First-principles data

[HSEsol] MgHgCd2Se4 (I-42m) (remark: without LO-TO splitting): highest zone-center phonon = 286 cm⁻¹
[r2SCAN meta-GGA] Th6MnHg2 (P-62m): bulk modulus = 63 GPa
[HSE06 hybrid DFT] tetragonal Ca1 O6 Pb1 Ti2 (P4/mmm): magnetic moment = 0.00 μB per atom
[Boltzmann equation in r2SCAN] orthorhombic B2 Be1 C2 (Pmmn): share of the lattice thermal conductivity that is tunnelling between modes at 300 K by the Boltzmann equation in r2SCAN = 0.49 %, ratio of the best direction's lattice thermal conductivity to the worst's at 300 K by the Boltzmann equation in r2SCAN = 3.84, lattice thermal conductivity in its worst direction at 300 K by the Boltzmann equation in r2SCAN = 42.74 W/(m K), mean width of the phonons, as a share of their frequency, at 300 K by the Boltzmann equation in r2SCAN = 0.43 %, mean lattice thermal conductivity at 300 K by the Boltzmann equation in r2SCAN = 122.19 W/(m K), mean lattice thermal conductivity in r2SCAN at 300 K in grains of 20 nm = 21.54 W/(m K)
[HSE06 hybrid DFT] orthorhombic Ca2 Nb1 O6 Tm1 (Imm2): birefringence at 193 nm on HSE06's bands = 0.276, refractive index at 193 nm on HSE06's bands = 2.61
[HSE06 hybrid DFT] orthorhombic Co1 Cu2 O6 Te1 (I212121): volume = 11.0 Å³ per atom
[r2SCAN+rVV10] Li4La3Sb4 (Immm): shear modulus = 30 GPa, Young's modulus = 74 GPa
[an optimally tuned hybrid (PBE-based, with a spin-orbit correction)] Na2GeTeO6 (P-31c): calculated excess of the least direct gap over the band gap, by the optimally tuned hybrid = 0.06 eV
[HSE06 hybrid DFT] tetragonal Hg1 Na2 S4 Sn1 (I-4): highest vibration at Γ, without the longitudinal shift, in HSE06 = 349 cm⁻¹, scattering efficiency of the strongest Raman line above 50 cm⁻¹ in HSE06 = 315.2 10⁻⁹ per cm and steradian, scattering efficiency of all the Raman lines above 50 cm⁻¹, longitudinal ones aside, in HSE06 = 1169.1 10⁻⁹ per cm and steradian, share of the strongest Raman line in the spectrum's area, in HSE06 = 27 %, frequency of the strongest Raman line in HSE06 = 349 cm⁻¹
[Ziman's formula (on r2SCAN's electron-phonon coupling, with PBEsol's spin-orbit correction)] Hf3Si2 (P4/mbm): rise of the phonon-limited resistivity with temperature at 300 K in r2SCAN, with any correction for spin-orbit coupling = 0.371 % per K
[strained cells' levels (r2SCAN, without spin-orbit coupling)] orthorhombic Ga1 K1 Sb4 (Pnma): holes' deformation potential = 2.6 eV
[PBE0] β-Al2TiO5 (Cmcm): volume = 10.1 Å³ per atom
[r2SCAN+U] monoclinic O6 Si2 W1 (C2/c): free path beyond which half of the heat is carried at 300 K by the Boltzmann equation in r2SCAN+U = 17.2 nm, share of the heat-carrying phonons' scattering that is by four-phonon collisions at 300 K by the Boltzmann equation in r2SCAN+U = 13.6 %
[isotropic Eliashberg theory in r2SCAN] B2 YAg: superconducting temperature by isotropic Eliashberg theory = 0.0 K; vs expt.: superconducting temperature = 0.33 K (B2 (CsCl type))
[r2SCAN meta-GGA] SnVO4 (C2/m): volume = 11.6 Å³ per atom
[r2SCAN meta-GGA] tetragonal Ca1 N5 Zr4 (I4/m): bulk modulus = 232 GPa
[r2SCAN with the gap of HSE06, with independent particles] Sc2Br2Cl (C2/m): film's extinction coefficient k at 193 nm = 0.79, film's refractive index n at 193 nm = 2.02
[r2SCAN+rVV10] monoclinic Cl8 Li1 Mn3 (C2/m): density = 2.92 g/cm³, energy above competing phases = 5 meV/atom, cohesive energy = 3.52 eV/atom
[r2SCAN, quasi-harmonic to first order] Mn(SeO3)2 (P21/c): mean linear thermal expansion at 300 K by r2SCAN = 9.4 10⁻⁶/K, mean linear thermal expansion from 300 to 1000 K by r2SCAN = 11.2 10⁻⁶/K, mean Grüneisen parameter at 300 K by r2SCAN = 0.48, thermal pressure coefficient at 300 K by r2SCAN = 1.03 MPa/K
[ensemble Monte Carlo (on r2SCAN's valleys corrected by HSE06)] tetragonal ordered AlAs0.5P0.5 (I-42d): fall of the electrons' velocity between the field of its maximum and twice that field = 14 %, maximum drift velocity of electrons = 1.44 10⁷ cm/s, field at which electrons reach 90% of their maximum velocity = 64 kV/cm, electron mobility along the field by Monte Carlo = 630 cm²/(V s), mean energy of electrons at 100 kV/cm = 0.194 eV, mean velocity of electrons over their first 50 nm at 100 kV/cm = 1.48 10⁷ cm/s
[Meep, on r2SCAN] cubic Ag1 Cu4 Zr1 (F-43m): wire-grid extinction ratio at 248 nm = 28.3 dB, wire-grid transmittance at 248 nm = 45 %
[phonons alone in r2SCAN, at 300 K] tetragonal As2 Ca2 P3 Pd6 (I4/mmm): mean free path of electrons at 300 K in r2SCAN, with any correction for spin-orbit coupling = 4.4 nm, phonon-limited resistivity at 300 K = 37.33 μΩ cm
[r2SCAN meta-GGA] orthorhombic Mn2 Sc1 (Cmcm): magnetic moment = 0.02 μB per atom
[r2SCAN, from the Fermi surface] hexagonal Hf1 N2 Sc1 (P63/mmc): mean plasma frequency = 4.20 eV